A Ge dangling bond (backed by three Ge) (charge -1; 1.3 Å into the Ge from the interface; nearest its centre are Ge at 0.0 Å, Ge at 2.5 Å and Ge at 2.5 Å) in a stack of GeO$_{2}$/Ge(001) was studied in PBEsol on HSE06 geometries (remark: atoms' shifts narrowly missed their lab check; one small model of the interface), where its defect-induced initial-state ΔE$_{B}$(Ge 2p) for one atom at a distance of 0.0 Å from the defect center equals -0.83 eV, its defect-induced Ge 2p core-level binding energy shift (initial-state approximation, single atom at 2.5 Å from the defect centre, lower-valued of 2 groups there) equals -0.59 eV, its defect-induced Ge 2p XPS binding energy shift in the initial-state approximation, averaged over the 2 atoms forming the higher-valued of 2 sets located 2.5 Å from the center of the defect equals -0.42 eV, its defect-induced initial-state ΔE$_{B}$(O 1s) for one atom at a distance of 3.1 Å from the defect center equals -0.21 eV, its defect-induced initial-state ΔE$_{B}$(O 1s) for one atom at a distance of 3.4 Å from the defect center equals -0.49 eV and its defect-induced initial-state ΔE$_{B}$(O 1s) for one atom at a distance of 3.6 Å from the defect center equals -0.48 eV.